Simulation summary

With r²SCAN, we obtain for Hf4GeC2Bi (space group P-6m2) an unscreened free-electron (Drude) plasma energy of 5.43 eV, a smallest principal value of unscreened ħω_p of 2.61 eV, a ħω of the lowest plasmon of 7.84 eV, a −ε_1/ε_2 at 633 nm of 0.16, a total solar absorptance of an opaque surface of 40 % and a visible light transmittance of a 10 nm film of 29 %.
With r²SCAN, we obtain for Mg₁₅Sc (space group P-6m2) an unscreened free-electron (Drude) plasma energy of 4.30 eV, a smallest principal value of unscreened ħω_p of 3.17 eV, a ħω of the lowest plasmon of 11.00 eV, a −ε_1/ε_2 at 633 nm of 1.7, a total solar absorptance of an opaque surface of 16 % and a visible light transmittance of a 10 nm film of 23 %.
With r²SCAN, we obtain for Au₃Ag₄Pd (space group C2/m) an unscreened free-electron (Drude) plasma energy of 7.51 eV, a smallest principal value of unscreened ħω_p of 7.22 eV, a −ε_1/ε_2 at 633 nm of 1.3, a total solar absorptance of an opaque surface of 24 %, a visible light transmittance of a 10 nm film of 41 % and a width of the energy range where the principal components of Re ε differ in sign of 0.00 eV.
With r²SCAN, we obtain for AlPt₂ScSr (space group I-4m2) an unscreened free-electron (Drude) plasma energy of 3.98 eV, a smallest principal value of unscreened ħω_p of 3.91 eV, a ħω of the lowest plasmon of 13.06 eV, a −ε_1/ε_2 at 633 nm of 0.04, a total solar absorptance of an opaque surface of 47 % and a visible light transmittance of a 10 nm film of 36 %.
Calculations on PdRhFe₂ (space group P4/mmm) with r²SCAN yield an unscreened free-electron (Drude) plasma energy of 6.11 eV, a smallest principal value of unscreened ħω_p of 5.88 eV, a total solar absorptance of an opaque surface of 38 %, a visible light transmittance of a 10 nm film of 15 %, a width of the energy range where the principal components of Re ε differ in sign of 0.00 eV and a mean interband ε″ (800–2500 nm) of 19.
Calculations on PtNi₂ (space group Immm) with r²SCAN yield an unscreened free-electron (Drude) plasma energy of 6.72 eV, a smallest principal value of unscreened ħω_p of 6.56 eV, a −ε_1/ε_2 at 633 nm of 0.68, a total solar absorptance of an opaque surface of 27 %, a visible light transmittance of a 10 nm film of 18 % and a width of the energy range where the principal components of Re ε differ in sign of 0.00 eV.
Calculations on Al₄Cu₂Sc₅ (space group Pbam) with r²SCAN yield an unscreened free-electron (Drude) plasma energy of 2.74 eV, a smallest principal value of unscreened ħω_p of 1.42 eV, a ħω of the lowest plasmon of 14.09 eV, a −ε_1/ε_2 at 633 nm of 0.03, a total solar absorptance of an opaque surface of 42 % and a visible light transmittance of a 10 nm film of 23 %.
Calculations on ScNb2Rh9 (space group P4/mmm) with r²SCAN yield an unscreened free-electron (Drude) plasma energy of 5.44 eV, a smallest principal value of unscreened ħω_p of 4.94 eV, a ħω of the lowest plasmon of 9.75 eV, a total solar absorptance of an opaque surface of 35 %, a visible light transmittance of a 10 nm film of 12 % and a width of the energy range where the principal components of Re ε differ in sign of 0.00 eV.
Calculations on NbRu6Ga5 (space group Cmmm) with r²SCAN yield an unscreened free-electron (Drude) plasma energy of 4.40 eV, a smallest principal value of unscreened ħω_p of 3.93 eV, a ħω of the lowest plasmon of 21.16 eV, a total solar absorptance of an opaque surface of 47 %, a visible light transmittance of a 10 nm film of 25 % and a width of the energy range where the principal components of Re ε differ in sign of 0.00 eV.
Calculations on V₂Sc₂C₃ (space group C2/m) with r²SCAN yield an unscreened free-electron (Drude) plasma energy of 3.15 eV, a smallest principal value of unscreened ħω_p of 2.20 eV, a ħω of the lowest plasmon of 12.37 eV, a total solar absorptance of an opaque surface of 51 %, a visible light transmittance of a 10 nm film of 32 % and a width of the energy range where the principal components of Re ε differ in sign of 0.00 eV.
Calculations on Zn₅Ir₆Ti (space group Cmmm) with r²SCAN yield an unscreened free-electron (Drude) plasma energy of 5.78 eV, a smallest principal value of unscreened ħω_p of 5.50 eV, a ħω of the lowest plasmon of 20.06 eV, a total solar absorptance of an opaque surface of 41 %, a visible light transmittance of a 10 nm film of 26 % and a width of the energy range where the principal components of Re ε differ in sign of 0.00 eV.
With r²SCAN, we obtain for Y₄PS₂ (space group C2/m) an unscreened free-electron (Drude) plasma energy of 2.37 eV, a smallest principal value of unscreened ħω_p of 2.13 eV, a ħω of the lowest plasmon of 15.62 eV, a total solar absorptance of an opaque surface of 56 %, a visible light transmittance of a 10 nm film of 51 % and a width of the energy range where the principal components of Re ε differ in sign of 0.00 eV.
With r²SCAN, we obtain for AlPt₈ (space group I4/mmm) an unscreened free-electron (Drude) plasma energy of 6.39 eV, a smallest principal value of unscreened ħω_p of 6.15 eV, a −ε_1/ε_2 at 633 nm of 0.68, a total solar absorptance of an opaque surface of 26 %, a visible light transmittance of a 10 nm film of 20 % and a width of the energy range where the principal components of Re ε differ in sign of 0.00 eV.
With r²SCAN, we obtain for NiTi6N4 (space group Cmcm) an unscreened free-electron (Drude) plasma energy of 3.00 eV, a smallest principal value of unscreened ħω_p of 2.33 eV, a ħω of the lowest plasmon of 13.46 eV, a −ε_1/ε_2 at 633 nm of 0.23, a total solar absorptance of an opaque surface of 41 % and a visible light transmittance of a 10 nm film of 31 %.
With r²SCAN, we obtain for W₆NbTa₅ (space group Immm) an unscreened free-electron (Drude) plasma energy of 7.62 eV, a smallest principal value of unscreened ħω_p of 7.44 eV, a −ε_1/ε_2 at 633 nm of 0.23, a total solar absorptance of an opaque surface of 35 %, a visible light transmittance of a 10 nm film of 28 % and a width of the energy range where the principal components of Re ε differ in sign of 0.00 eV.
Calculations on Ba2PdP (space group P21/m) with r²SCAN+rVV10 yield an unscreened free-electron (Drude) plasma energy of 2.08 eV, a smallest principal value of unscreened ħω_p of 1.15 eV, a ħω of the lowest plasmon of 9.45 eV, a total solar absorptance of an opaque surface of 63 %, a visible light transmittance of a 10 nm film of 41 % and a width of the energy range where the principal components of Re ε differ in sign of 0.00 eV.